orthorhombic Ta5In3 [No. 65] (same cell size and shape as Zr5In3) was studied in PBEsol, where its density of states within about 0.2 eV of the Fermi level equals 0.790 states/eV per atom.

monoclinic Mo5Cu3Ni2 [No. 8] (10 GPa) was studied in PBEsol, where its density of states within about 0.2 eV of the Fermi level equals 0.773 states/eV per atom.

cubic RhNi7 [No. 225] (-0.8% biaxial strain parallel to (001)) was studied in v2-sregTM, where its net magnetic moment equals 0.7 μB per atom.

hexagonal Hf4AuGeC2 [No. 187] (+1.5% biaxial strain parallel to (0001)) was studied in PBEsol, where its volume equals 16 Å³ per atom.

Within r²SCAN+D3(BJ), orthorhombic BiF3 [No. 63] is found to have an onset of strong absorption (10 per μm) of 5.895 eV, a reflectance at 589 nm of 9.491 %, a refractive index at 589 nm of 1.891, an extinction coefficient at 589 nm of 0.000, a refractive index at 193 nm of 3.102 and an extinction coefficient at 193 nm of 0.923. When BiF3 (phase not stated) is measured, the refractive index is 1.74 (at 589 nm).

Within LDA, orthorhombic Zr2MoGe2Si4 [No. 21] (remark: doubtful: it includes the strain energy of another functional's geometry) is found to have a formation energy of -0.5 eV per atom.

SrLu2HfO6 [R-3] (+2% biaxial strain in the (0001) plane) was studied in PBEsol, where its volume equals 15 Å³ per atom.

Within MACE-MPA-0 (machine-learned potential), Pb3Sn2SSe4 [R3m] (-1.5% biaxial strain in the (0001) plane) is found to have an energy relative to the unstrained cell of 2.250 meV/atom and a mean in-plane stress, positive in tension of -0.833 GPa.

Fe5Co4Si3 [Imm2] was studied in HISS, where its net magnetic moment equals 1.7 μB per atom.

Within PET-MAD-S 1.6 (machine-learned potential), CsNaGeF6 [P312] is found to have a shear modulus (Hill average) of 9.97 GPa, a Young's modulus (Hill average) of 26.49 GPa, an elastic constant C11 of 39.13 GPa, an elastic constant C12 of 22.78 GPa, an elastic constant C13 of 17.57 GPa and an elastic constant C33 of 38.00 GPa.

monoclinic Sn2As3O10 [No. 8] was studied in r²SCAN, where its density equals 4.877 g/cm³, its mean distance to the nearest neighbour equals 1.752 Å, its lattice constant a equals 5.640 Å, its lattice constant b equals 15.01 Å, its lattice constant c equals 5.056 Å and its β of the conventional cell equals 98.06 °.

Within rev-vdW-DF2, rhombohedral LaH2Br [No. 166] is found to have a formation energy of -1.2 eV per atom.

hexagonal MnAl6Si2 [No. 189] was studied in OFR2, where its volume equals 15 Å³ per atom.

Within PBEsol, tetragonal K3In2Br5 [No. 139] (-2.4% biaxial strain parallel to (100)) is found to have a mean electron effective mass of 0.31 electron masses.

VPt3Se4Te4 [P3m1] (no spin) was studied in r²SCAN+D3(BJ), where its lattice constant a equals 3.796 Å, its density equals 8.764 g/cm³ and its mean distance to the nearest neighbour equals 2.600 Å.

Within MS-PBEl, tetragonal Hf6RuRh [No. 139] is found to have a calculated band gap of 0.0 eV.

Within PET-OMat-S (machine-learned potential), tetragonal Pt5Ni4Co [No. 123] (remark: without LO-TO splitting) is found to have a highest zone-center phonon frequency of 235 cm⁻¹.

trigonal CrVZrN3 [No. 156] was studied in r²SCAN, where its net magnetic moment equals 0.5 μB per atom.

K2Se5 [C2/m] was studied in HSE06, where its lattice constant a equals 10.62 Å, its lattice constant b equals 8.393 Å, its lattice constant c equals 5.133 Å, its density equals 3.778 g/cm³, its mean distance to the nearest neighbour equals 2.682 Å and its β of the conventional cell equals 114.6 °.

Within rev-vdW-DF2, hexagonal GaTe (2 GPa) is found to have a density of states within about 0.2 eV of the Fermi level of 0.031 states/eV per atom.

tetragonal CaAg2SnSe4 [No. 121] (same cell size and shape as CaAg2SnS4) was studied in evGW0@r²SCAN, where its calculated smallest direct gap equals 1.866 eV.

triclinic CsRbCd2SbAs [No. 1] was studied in PET-OMAD-S (machine-learned potential), where its transverse speed of sound in a polycrystal equals 1.489 km/s and its elastic Debye temperature equals 154.9 K.

tetragonal Sc6Ni2Ga3Sn [No. 107] was studied in PBEsol, where its volume equals 18 Å³ per atom.

Within r²SCAN, monoclinic SrTiV2O8 [No. 12] is found to have a mean electron effective mass of 1.16 electron masses.

Within OFR2, rhombohedral BaPb2Nb2O8 [No. 160] is found to have a calculated band gap of 3.6 eV.

Within r²SCAN, monoclinic Ag7Ga3 [No. 12] is found to have a formation energy of 0.0 eV per atom.

rhombohedral Hf2GaAl3 [No. 166] was studied in BEEF-vdW, where its bulk modulus equals 121 GPa.

orthorhombic HgCd2Te3 [No. 44] was studied in SG4, where its volume equals 34 Å³ per atom.

Within HSE06, monoclinic Cd3SeTe2 [No. 5] (same cell size and shape as Hg3SeTe2) is found to have a calculated smallest direct gap of 0.934 eV.

tetragonal Nb5Ni2 [No. 139] was studied in mBEEF, where its density of states within about 0.2 eV of the Fermi level equals 1.011 states/eV per atom.

Within PBEsol+D3(BJ), trigonal SnZnSe2 [No. 156] is found to have a formation energy of -0.3 eV per atom.

Within B3LYP, Mg2V2O7 [C2/m] is found to have a calculated band gap of 4.2 eV.